Calculated properties

formula, case, functional, remark, result
clean InP(110), "reaction ZnEt2 → ZnEt* + Et* (dissociative adsorption), 1.47 nm² simulation cell", r2SCAN+rVV10, -, "zero-point vibrational energy (ZPVE) correction to the barrier height, measured from the adsorbed state 0.01 eV; ZPE contribution to the saddle-point energy relative to the separated reactants -0.02 eV; ZPE correction to the adsorption energy of the unreacted adsorbed state -0.03 eV; zero-point vibrational energy (ZPVE) correction to the reaction energy of the product relative to the separated reactants 0.01 eV"
(10-10) LaCl3 surface, "ligand transfer Cl* + Hacac → acac* + HCl, which hands acac to a top La atom (originally bonded to 8 Cl), in-plane supercell area: 1.96 nm2", r2SCAN+rVV10, -, "ΔZPE of activation from the adsorbed state -0.13 eV; change in zero-point energy from the separated reactants to the transition state -0.06 eV; ZPE correction to the adsorption energy before reaction 0.07 eV; zero-point vibrational energy correction to the overall reaction energy, separated reactants to separated products -0.11 eV"
clean monoclinic WO3(001) surface, "etch step Cl2(g) → Cl (on 1 O) + Cl (on 1 W) (Cl2 breaking its Cl-Cl bond), in-plane supercell area: 1.08 nm2", r2SCAN+rVV10, -, "ΔZPE of activation from the adsorbed state -0.01 eV; change in zero-point energy from the separated reactants to the transition state 0.02 eV; ZPE correction to the adsorption energy before reaction 0.02 eV; zero-point vibrational energy correction to the reaction energy, separated reactants to product 0.04 eV"
amorphous HfO2 slab with an areal density of 6.7 OH per nm², "etch step *Hf + *OH + HCl(g) → *Hf-Cl + H2O(g) (HCl turning OH into H2O), in-plane supercell area: 1.19 nm2", r2SCAN+rVV10, one patch of a glass that a learned potential made; the saddle covers only a later part of the step, "ΔE_ZPE for the forward barrier, taken from the beginning of the path 0.04 eV; change in zero-point energy from the separated reactants to the transition state 0.11 eV"
bare zinc-blende ZnS(110), "etch step NF3(g) → F (on 1 Zn) + NF2 (on 1 S) (NF3 breaking its N-F bond), in-plane supercell area: 1.22 nm2", r2SCAN+rVV10, -, "ΔZPE of activation from the adsorbed state -0.04 eV; change in zero-point energy from the separated reactants to the transition state -0.01 eV; ZPE correction to the adsorption energy before reaction 0.03 eV; zero-point vibrational energy correction to the reaction energy, separated reactants to product -0.01 eV"
"Si(100)-(2×1), with one Br on each dimer atom", "etch step (*Si)2SiBr2 + HF(g) → (*Si)SiBr2F + *SiH (HF breaking the Si-Si back bond; once the site has reacted with 1 Br2), 1.18 nm² cell", r2SCAN+rVV10, includes the strain of a crowded layer; one ligand starts as a bridge to another atom, ZPE correction to E_a (adsorbed state → TS) -0.10 eV; vibrational zero-point correction to the saddle-point energy relative to the infinitely separated reactants -0.06 eV; zero-point energy correction to the adsorption energy prior to reaction 0.04 eV; change in zero-point energy from the separated reactants to the product 0.05 eV
Ru(0001) whose terrace holds 4.0 O atoms per nm², "etch step *RuO3 + *O → RuO4(g) (the Ru is an adatom, and takes O from the terrace), in-plane supercell area: 1.01 nm2", r2SCAN+rVV10, a structure isn't fully relaxed; other bonds change too; the saddle may be that of another motion, ZPE(TS) − ZPE(IS) -0.02 eV
"hydroxylated α-cristobalite SiO2(101) (single silanols, 4.9 OH/nm²)", "reaction Sn-O-H* + Sn(NMe2)4 → Sn-O-Sn(NMe2)3* + HNMe2 (next cycle's ligand exchange; following O-H* + SnCl4 → O-SnCl3* + HCl and then O-SnCl3* + H2O → O-SnCl2(OH)* + HCl and then O-SnCl2(OH)* + H2O → O-SnCl(OH)2* + HCl and then O-SnCl(OH)2* + H2O → O-Sn(OH)3* + HCl; the grafted Sn is bonded to one O and one OH of the surface), computational cell spanning 1.63 nm^2", r2SCAN+rVV10, the starting surface has a lower form, "ΔZPE (adsorbed reactants → transition state) -0.10 eV; ΔE_ZPE of the TS, referenced to infinitely separated reactants -0.07 eV; ZPE correction to the pre-reaction adsorption energy 0.03 eV; change in zero-point energy from isolated reactants to isolated products 0.01 eV"
H-terminated InN(0001) apart from the reaction site, "reaction OH* + H* → H2O(g) (recombinative desorption) at two neighbouring top atoms (In-OH and In-H), θ(H) = 3/4, in-plane cell area 1.30 nm²", r2SCAN+rVV10, the surface rearranged as it relaxed, "E_ZPE(TS) − E_ZPE(initial state) -0.07 eV; ZPE correction to the reaction energy, with separated products as the final state 0.03 eV"
5-fold site on the GaF3(01-12) surface, "ligand transfer F* + BCl3 → Cl* + BFCl2, which hands Cl to a top Ga atom (originally bonded to 5 F; already with 2 Cl in place of as many F), in-plane supercell area: 2.01 nm2", r2SCAN+rVV10, other bonds change too, "ΔZPE of activation from the adsorbed state -0.03 eV; zero-point vibrational energy correction to the overall reaction energy, separated reactants to separated products 0.02 eV"
bare In0.5Ga0.5As(110), "etch step *GaF + HF(g) → *GaF-F + H (on 1 As) (HF splitting its H-F bond; once the site has reacted with 1 HF), 1.46 nm² cell", r2SCAN+rVV10, the alloy is an ordered stand-in, ZPE correction to E_a (adsorbed state → TS) -0.14 eV; vibrational zero-point correction to the saddle-point energy relative to the infinitely separated reactants -0.08 eV; zero-point energy correction to the adsorption energy prior to reaction 0.06 eV; change in zero-point energy from the separated reactants to the product -0.01 eV
"H-terminated Ge(100)-(2×1), one H per dimer atom", "etch step Br(g) → Br (on its neighbour Ge), with none of the surface's bonds parted (the first reaction of Br• near the Ge-Ge back bond of (*Ge)GeBr3; once the site has reacted with 2 HBr), in-plane supercell area: 1.28 nm2", r2SCAN+rVV10, its electronic state is in doubt; the etchant has already bound at the start; the saddle may be that of another motion, "ΔE_ZPE for the forward barrier, taken from the beginning of the path -0.01 eV"
OH-covered a-InGaZnO4 with 6.9 OH sites per nm², "reaction OH* + H2O2 → OOH* + H2O (surface group's replacement), computational cell spanning 1.16 nm^2", r2SCAN+rVV10, one patch of a glass that a learned potential made, "ΔZPE (adsorbed reactants → transition state) -0.04 eV; ΔE_ZPE of the TS, referenced to infinitely separated reactants 0.05 eV; ZPE correction to the pre-reaction adsorption energy 0.08 eV; change in zero-point energy from isolated reactants to isolated products -0.05 eV"
Si0.5Ge0.5(100)(2×1) with one Cl per dimer atom, "etch step (*Ge)2(*GeCl)SiCl + Cl(g) → (*Ge)2SiCl2 + *GeCl• (Cl• breaking the Si-Ge dimer bond, from the Si side), initial Si site coordination: 1 Cl at 2.04 Å + 3 Ge at 2.38/2.39/2.46 Å, A_cell = 1.22 nm²", r2SCAN+rVV10, its electronic state is in doubt; one random arrangement of the alloy, "ΔE_ZPE for the forward barrier, taken from the beginning of the path -0.01 eV"
β-Si3N4(0001) with 6.0 × 10¹⁴ Cl/cm² and 6.0 × 10¹⁴ NH/cm², "etch step (*N)2(*NH)SiCl + HCl(g) → (*N)(*NH)SiCl2 + *NH (HCl breaking the Si-N back bond (to *N)), lateral cell size: 1.50 nm²", r2SCAN+rVV10, the saddle covers only a later part of the step; the saddle may be that of another motion, ZPE correction to E_a (adsorbed state → TS) 0.10 eV; vibrational zero-point correction to the saddle-point energy relative to the infinitely separated reactants 0.12 eV
beta-ZrF4 (100), "ligand transfer F* + SiCl3(CH3) → Cl* + SiFCl2(CH3), which hands Cl to a top Zr atom (originally bonded to 6 F), in-plane supercell area: 1.54 nm2", r2SCAN+rVV10, -, "ΔZPE of activation from the adsorbed state 0.00 eV; change in zero-point energy from the separated reactants to the transition state 0.03 eV; ZPE correction to the adsorption energy before reaction 0.03 eV; zero-point vibrational energy correction to the overall reaction energy, separated reactants to separated products 0.01 eV"
Pd(111) clean surface, "reaction AlMe3 → AlMe2* + Me* (dissociative adsorption), 1.05 nm² simulation cell", r2SCAN+rVV10, r2SCAN+rVV10's magnetism here may be an artefact, "zero-point vibrational energy (ZPVE) correction to the barrier height, measured from the adsorbed state -0.01 eV; ZPE contribution to the saddle-point energy relative to the separated reactants 0.04 eV; ZPE correction to the adsorption energy of the unreacted adsorbed state 0.04 eV; zero-point vibrational energy (ZPVE) correction to the reaction energy of the product relative to the separated reactants 0.05 eV"
bare Ni(111), "etch step CH3Cl(g) → CH3 (on 3 Ni) + Cl (on 3 Ni) (CH3Cl breaking its C-Cl bond), 0.83 nm² cell", r2SCAN+rVV10, -, "ΔZPE of activation from the adsorbed state -0.10 eV; change in zero-point energy from the separated reactants to the transition state -0.07 eV; ZPE correction to the adsorption energy before reaction 0.03 eV; zero-point vibrational energy correction to the reaction energy, separated reactants to product -0.08 eV"
Ta(110) clean surface, "reaction Me* → CH2* + H* (ligand's decomposition on a metal; following CH4 → Me* + H), 1.23 nm² simulation cell", r2SCAN+rVV10, -, E_ZPE(TS) − E_ZPE(initial state) -0.14 eV; zero-point energy correction to the reaction energy -0.13 eV
clean α-Al2O3(0001) surface, "etch step Br2(g) → Br (on 1 Al) + Br (on 1 O), with the surface's O-Al formed (Br2 breaking its Br-Br bond), lateral cell size: 1.37 nm²", r2SCAN+rVV10, -, ZPE correction to E_a (adsorbed state → TS) 0.00 eV; vibrational zero-point correction to the saddle-point energy relative to the infinitely separated reactants 0.01 eV; zero-point energy correction to the adsorption energy prior to reaction 0.01 eV; change in zero-point energy from the separated reactants to the product 0.02 eV
"hydroxylated bixbyite In2O3(111), with 3.4 bridging OH per nm²", "reaction (O)2InMe* + H2O → (O)2In(OH)* + CH4 (co-reactant's ligand exchange; following O-H* + InMe3 → O-InMe2* + CH4 and then O-H* + O-InMe2* → (O)2InMe* + CH4; the grafted In is bonded to three O of the surface), 1.78 nm² cell", r2SCAN+rVV10, -, "zero-point vibrational energy (ZPVE) correction to the barrier height, measured from the adsorbed state -0.17 eV; ZPE contribution to the saddle-point energy relative to the separated reactants -0.05 eV; ZPE correction to the adsorption energy of the unreacted adsorbed state 0.12 eV; zero-point vibrational energy (ZPVE) correction to the reaction energy between separated reactants and separated products 0.01 eV"
otherwise H-covered diamond(110), "reaction C2H4(g) → C2H4* (addition to dangling bonds; one C atom bonds to the bare site) at a bare C atom, a neighbouring C bears H, 1.07 nm² cell", r2SCAN+rVV10, -, "zero-point vibrational energy (ZPVE) correction to the barrier height, measured from the adsorbed state 0.00 eV; ZPE contribution to the saddle-point energy relative to the separated reactants 0.04 eV; ZPE correction to the adsorption energy of the unreacted adsorbed state 0.04 eV; zero-point vibrational energy (ZPVE) correction to the reaction energy of the product relative to the separated reactants 0.09 eV"
Ga-adatom-stabilized clean GaN(0001)-(2×2) surface, "reaction SiH2Cl2(g) → SiH2Cl* + Cl* (dissociative adsorption; SiH2Cl goes to the Ga adatom and Cl to the Ga rest atom) at an adatom and the nearest rest atom (bare Ga and bare Ga), 1.05 nm² simulation cell", r2SCAN+rVV10, -, "zero-point vibrational energy (ZPVE) correction to the barrier height, measured from the adsorbed state -0.03 eV; ZPE contribution to the saddle-point energy relative to the separated reactants -0.02 eV; ZPE correction to the adsorption energy of the unreacted adsorbed state 0.01 eV"
otherwise pristine GaP(110) surface, "reaction Ga(CH3)2* → GaCH3* + CH3* (decomposition of an adsorbed fragment; the group's CH3 moves to a surface Ga atom that is bonded to its site, and its Ga atom bonds to a surface Ga atom that is bonded to its site) at two bonded surface atoms (Ga-CH3 and P-Ga(CH3)2), computational cell spanning 1.25 nm^2", r2SCAN+rVV10, -, zero-point correction to the reaction barrier -0.01 eV; zero-point correction to the reaction energy 0.01 eV